Simulation summary

According to B2GP-PLYP-D3(BJ)//ωB97X-D3(BJ), the dissociation of CFI2 into CI2 and F in the gas phase (remark: not checked against measurements) has a bond dissociation energy at 0 K of 4.28 eV.

According to r2SCAN-D4//ωB97X-D3(BJ), the gas-phase dissociation Ni(MeCp)H → Ni(MeCp) + H (remark: not checked against measurements) has a bond dissociation energy at 0 K of 3.21 eV.

At the r2SCAN-D4//ωB97X-D3(BJ) level, the dissociation of GeHBr into GeBr and H in the gas phase (remark: not checked against measurements) shows a bond dissociation energy at 0 K of 2.69 eV.

According to CCSD(T)//ωB97X-D3(BJ), the dissociation of SnFI3 into SnI3 and F in the gas phase (remark: not checked against measurements) has a bond dissociation energy at 0 K of 4.54 eV.

According to r2SCAN-D4//ωB97X-D3(BJ), the dissociation of TaCl(NH2) into Ta(NH2) and Cl in the gas phase (remark: not checked against measurements; a ground state's spin is unsure) has a bond dissociation energy at 0 K of 5.11 eV.

According to r2SCAN-D4//ωB97X-D3(BJ), the gas-phase dissociation Hf(NMe2)2(OMe) → Hf(NMe2)(OMe) + NMe2 (remark: not checked against measurements) has a bond dissociation energy at 0 K of 3.98 eV.

At the PBE0-D3(BJ)//ωB97X-D3(BJ) level, the reaction Co(CO)2(NO)(N2)(g) → Co(CO)2(N2)(g) + NO(g) (remark: not checked against measurements) shows a bond dissociation energy at 0 K of 1.80 eV.

At the ωB97M-V//ωB97X-D3(BJ) level, the gas-phase dissociation BMe(AsH3) → BMe + AsH3 (remark: not checked against measurements; a ground state's spin is unsure) shows a bond dissociation energy at 0 K of 0.01 eV.

At the r2SCAN-D4//ωB97X-D3(BJ) level, the gas-phase dissociation CHFClBr → CHClBr + F (remark: not checked against measurements) shows a bond dissociation energy at 0 K of 4.48 eV.

At the B2GP-PLYP-D3(BJ)//ωB97X-D3(BJ) level, the dissociation of Zr(O)H into ZrH and O in the gas phase (remark: not checked against measurements; a ground state's spin is unsure) shows a bond dissociation energy at 0 K of 8.16 eV.

At the PBE0-D3(BJ)//ωB97X-D3(BJ) level, the gas-phase dissociation SH(NEt2) → SH + NEt2 (remark: not checked against measurements) shows a bond dissociation energy at 0 K of 2.41 eV.

At the ωB97M-V//ωB97X-D3(BJ) level, the gas-phase dissociation RhCp(CO)(OH2) → Rh(CO)(OH2) + Cp (remark: not checked against measurements) shows a bond dissociation energy at 0 K of 2.78 eV.